Computed values

r2SCAN+rVV10 run on a free-standing (211) film of 5 cation layers cut from antipolar orthorhombic (Pbca) Hf0.5Zr0.5O2, indexed on a 10.0 × 5.2 × 5.1 Å cell, Hf and Zr in alternate planes, with 4 × (O replaced by NH) on each face per 90 Å² cell (remark: not checked against measurements; sensitive to the arrangement of H) finished: avg. O bond length (O CN = 2, lower-E_vac side) = 1.99 Å, average net charge from Bader partitioning for oxygen bonded to 2 cations at the surface with the lower vacuum energy level = -1.27 e, avg. O bond length (O CN = 3, lower-E_vac side) = 2.15 Å, average net charge from Bader partitioning for oxygen bonded to 3 cations at the surface with the lower vacuum energy level = -1.35 e, avg. O bond length (O CN = 4, lower-E_vac side) = 2.18 Å, average net charge from Bader partitioning for oxygen bonded to 4 cations at the surface with the lower vacuum energy level = -1.34 e
HSE06-D3(BJ)//r2SCAN+rVV10 with a CCSD(T) cluster correction run on hydroxylated α-cristobalite SiO2(101) (single silanols, 4.9 OH/nm²), reaction O-Sn(iPr)(NMe2)2* + H2O → O-Sn(iPr)(NMe2)(OH)* + HNMe2 (co-reactant's ligand exchange; following O-H* + Sn(iPr)(NMe2)3 → O-Sn(iPr)(NMe2)2* + HNMe2; the grafted Sn is bonded to one O of the surface), cell area 1.63 nm² (remark: r2SCAN+rVV10 missed its lab check on barriers) finished: activation energy from the adsorbed state = 0.28 eV, E(TS) − E(separated reactants) = -0.38 eV, Ea,rev (from adsorbed products) = 0.28 eV, maximum rise in energy from any state to a later one on the full reaction and desorption profile = 0.60 eV
DFT-HSE06 run on argutite (GeO2), Cr_Ge, charge -1, spin 3/2, about D2h symmetry, nucleus: Ge with 6 O at 1.84 to 1.92 Å, 3.43 Å from the atom with the most spin, mean of 4 alike (remark: the isotropic part lacks core polarization) finished: ⁷³Ge Fermi contact hyperfine interaction = -1.09 MHz, ⁷³Ge axial hyperfine parameter b (defined by A∥ = a + 2b) = -0.10 MHz
transition-state theory with Eckart tunneling on PBE0-D3(BJ)//ωB97X-D3(BJ) run on the gas-phase oxidative addition Mo(EtCp)2 + H2O → MoH(EtCp)2(OH) (remark: the same calculation in ωB97M-V missed its lab check on rates; needs a change of spin, so may be far slower; another path, which needs no crossing of spins, may set the rate; may be far slower at low pressure) finished: log10 k (k in cm³ molecule⁻¹ s⁻¹, 100 °C, singlet path, high-pressure limit) = -22.1, log10 k (k in cm³ molecule⁻¹ s⁻¹, 200 °C, singlet path, high-pressure limit) = -20.6, log10 k (k in cm³ molecule⁻¹ s⁻¹, 300 °C, singlet path, high-pressure limit) = -19.5, log10 k (k in cm³ molecule⁻¹ s⁻¹, 400 °C, singlet path, high-pressure limit) = -18.7
DFT-r2SCAN run on interstitial H in amorphous In-Ga-Sn oxide (In:Ga:Sn = 4:1:1), charge -1, with H bonded to In at 1.84 Å, In at 1.94 Å, and 2.50 Å from the nearest O (remark: a learned potential made the glass; this method's wavenumbers just missed their lab check) finished: frequency of the highest harmonic H mode = 1467 1/cm, net Bader charge of H = -0.42 e
r2SCAN+rVV10//rev-vdW-DF2 run on the reaction SiCl2F2* → SiCl2F* + F* on Si/Ti-terminated Ti5Si3(0001) (remark: the same calculation in rev-vdW-DF2 missed its lab check; run without spin, with rev-vdW-DF2's change with spin added; the program warned about an electronic state; the barrier may be too low, as DFT didn't follow the whole path; it probably has a faster way to split) finished: energy barrier for the surface reaction from the adsorbed initial state = 0.23 eV, transition-state level on the energy profile, with the gas-phase reactant as zero = -2.02 eV
r2SCAN ΔSCF on r2SCAN+rVV10 geometries run on adsorbate-free Cu(111), B atom (in BCl2; bonded to 2 Cl, and to 3 Cu of the surface) of the adsorbed product of the step BCl3 → BCl2* + Cl*, adsorbate coverage of 1.14 per nm² (remark: not checked against measurements; the product may have lower forms) finished: XPS chemical shift of B 1s vs. B bonded to 3 Cl in BCl3(g) (adsorbate-free surface work function added) = -4.89 eV, initial-state B 1s binding energy shift (vs. B bound to 3 Cl in gaseous BCl3, work function of the adsorbate-free surface added) = -0.89 eV, final-state (FS) term of the B 1s CLS (ref. B bound to 3 Cl in BCl3 gas, adsorbate-free surface WF added) = -4.00 eV
binary-encounter-Bethe (BEB) theory on G0W0 levels//ωB97X-D3(BJ) run on gaseous FeCp2, name: bis(cyclopentadienyl)iron (remark: not checked against measurements) finished: total electron impact ionisation cross-section at 8 eV = 0.267 Å², total electron impact ionisation cross-section at 10 eV = 1.28 Å², total electron impact ionisation cross-section at 12 eV = 2.86 Å², total electron impact ionisation cross-section at 15 eV = 6.01 Å², total electron impact ionisation cross-section at 20 eV = 11.9 Å², total electron impact ionisation cross-section at 30 eV = 20.5 Å²
ωB97M-V//ωB97X-D3(BJ) run on gaseous Rh(CH3)3F3 (remark: a species has a lower, rearranged form) finished: 2S + 1 of the lowest-energy spin state = 2
HSE06 ΔSCF on r2SCAN+rVV10 geometries run on Si(111), with one CH3 on each top Si atom, F atom (bonded to C of the surface) of reacted ClF3 (split into ClF (with no bond to the surface), CH3F (with CH3 from the slab, with no bond to the surface) and F (on Si)), coverage 0.87 per nm² (remark: not checked against measurements; other products may be lower; less sure, as electrons probably drifted into a level that the hole pulls down) finished: F 1s core-electron binding-energy shift relative to molecular ClF3 in the gas phase, F bound to Cl, mean over 3 atoms = -1.69 eV
HISS run on interstitial H in the GeO2/Ge(110) interface region, amorphous GeO2 layer, 5.6 Å away from interface 2, bonded to 1 oxygen atom(s) when the charge is +1 and 1 when it is -1 (remark: one site in one model; one charge is only metastable; its rebonding leaves an atom further out short of a bond; the H stays a proton, with its electrons on the stack's own atoms; the same calculation in HSE06 missed its lab check) finished: energy of the +1/0 charge transition level above the valence-band maximum of germanium = 1.00 eV
rev-vdW-DF2 run on RuAl(110) slab with Al/Ru termination and an Al(CH3) adsorbate layer, supercell area of 1.01 nm² (remark: not checked against measurements; lies above a mixture of thinner and denser layers in rev-vdW-DF2) finished: average formation energy per adsorbate with respect to solid Al, CH4 gas and H2 gas, 2.0 adsorbates/nm² = -1.11 eV, average formation energy per adsorbate with respect to solid Al, CH4 gas and H2 gas, 3.9 adsorbates/nm² = -1.18 eV, average formation energy per adsorbate with respect to solid Al, CH4 gas and H2 gas, 5.9 adsorbates/nm² = -1.24 eV